Calculated properties

We ran PBEsol ΔSCF on HSE06 geometries on an O atom (bonded to 3 Si at 1.81 to 1.85 Å; 4.5 Å from the defect's centre; 0.5 Å into the amorphous SiO2 from the interface) at an O vacancy (charge +1; spin moment 1 μB; 0.6 Å into the amorphous SiO2 from the interface) in a stack of 4H-SiC(11-20)/SiO2 interface structure (remark: atoms' shifts narrowly missed their lab check; one small model of the interface) and found that its initial-state part of the O 1s shift (relative to the same atom without the defect) is 2.34 eV and its final-state (screening) part of the O 1s shift (relative to the same atom without the defect) is -0.33 eV.

We ran r2SCAN ΔSCF on r2SCAN+rVV10 geometries on a C atom (bonded to 3 H and N; one of 2 alike) of intact adsorbed SiMe3(NMe2) on bare (0001) surface of α-Al2O3 (surface coverage 0.73 nm⁻²) (remark: its lab check passed, but had no case like this) and found that its core-level C 1s binding energy (from the vacuum level of the adsorbate-free surface, calibrated to one measured line) is 291.05 eV.

When gaseous Si(iPr)4⁺ (doublet, cation of: tetraisopropylsilane) is calculated with ωB97X-D3(BJ), the zero-point energy is 10.280 eV.

We ran r2SCAN+rVV10 on O-doped wurtzite Al0.83Sc0.17N with O on 12.5% of anion sites and charge-compensating vacancies on 4.17% of cation sites (fully relaxed Al38Sc8N42O6 supercell, one special quasi-random structure) and found that its mean Born effective charge of Al (perpendicular to c) is 2.58 e, its mean Born effective charge of Al (along c) is 2.70 e, its mean Born effective charge of Sc (perpendicular to c) is 2.99 e, its mean Born effective charge of Sc (along c) is 3.35 e, its mean Born effective charge of N (perpendicular to c) is -2.60 e and its mean Born effective charge of N (along c) is -2.73 e.

When polar orthorhombic (Pca21) ZrO2 with Mg on 3.12% of the cation sites and compensating vacancies on 1.56% of the O sites ((001)-oriented film at 0% epitaxial strain, biaxial, one Zr31MgO63 special quasirandom structure, uniform switching in which polar layers become spacers and vice versa) is calculated with DFT-PBEsol (remark: not checked against measurements), the switching barrier is 39.9 meV per formula unit, the energy of the reversed state relative to the start, with the dopants left in place is 18.9 meV per formula unit and the spontaneous polarization (half the charge switched along c) is 50.2 μC/cm².

When the reaction Cl* + H* → HCl(g) (recombinative desorption) at the two atoms of one dimer (Si-Cl and Si-H) on otherwise hydrogen-covered Si0.5Ge0.5(001)-(2×1) surface (2.46 nm² slab cell) is calculated with HSE06-D3(BJ)//r2SCAN+rVV10 (remark: not checked against measurements; one random arrangement of the alloy), the reaction energy (to the separated products) is 2.96 eV.

When gaseous InI3 (name: indium triiodide) is calculated with binary-encounter-Bethe (BEB) theory on Hartree-Fock orbitals with an ωB97M-V threshold (remark: not checked against measurements), the electron-impact ionization rate coefficient (Maxwellian electrons, kT = 2 eV) is 8.7e-16 m³/s, the electron-impact ionization rate coefficient (Maxwellian electrons, kT = 3 eV) is 6.6e-15 m³/s, the electron-impact ionization rate coefficient (Maxwellian electrons, kT = 5 eV) is 3.8e-14 m³/s and the electron-impact ionization rate coefficient (Maxwellian electrons, kT = 10 eV) is 1.7e-13 m³/s.

We ran CCSD(T)//ωB97X-D3(BJ) on the gas-phase dissociative ionization e⁻ + BClBr → BCl⁺ + Br + 2 e⁻ (remark: not checked against measurements) and found that its thermochemical threshold energy at 0 K is 12.51 eV.

We ran r2SCAN+rVV10 on a free-standing (101) film of 8 cation layers cut from polar orthorhombic (Pca21) HfO2 (polar axis c, with 3 × (O replaced by 2 F) on each face per 36 Å² cell) (remark: not checked against measurements; it may have no barrier to the lower form; only metastable) and found that its spacing between cation layers 7 and 8 (counted from the polarization's positive face) is 1.838 Å.

We ran harmonic transition-state theory on rev-vdW-DF2 on the H-transfer step from adsorbed AlH2Cl to the Ir(111) surface, AlH2Cl* → AlHCl* + H* (remark: this method missed its lab check on barriers) and found that its log10 of the reaction probability per collision from the gas (300 °C) is 0.0.

When one Kr atom in SiBCN (amorphous, 8 at% H, model formula Si28B24N54C8H10) (at one cell's bottleneck, in a ring of 5 Si, 2 B, 2 C and 5 N atoms, centred 1.85 Å from the nearest atom of the undisturbed glass, closest contact Kr to B 2.52 Å) is calculated with r2SCAN+rVV10 (remark: not checked against measurements; the glass is a bond-switching model), the barrier to permeation (highest point of the easiest path through the glass, relative to the free gas) is 2.01 eV, the barrier to diffusion (highest point of the easiest path through the glass, relative to the lowest site) is 2.42 eV and the zero-point correction to the barrier to permeation is 0.02 eV.

We ran vdW-DF2 on MoO2Cl2 on Ru(0001) with one hcp-hollow O per four surface Ru atoms in a (2×2) arrangement (coverage 0.99 per nm², reacted: split into MoO2Cl (on O and Ru) and Cl (on Ru), 1 Mo-Cl bond opened) (remark: not checked against measurements; the product may have another structure in this method; other products may be lower) and found that its reactive adsorption energy from the gas (negative if exothermic) is -1.84 eV.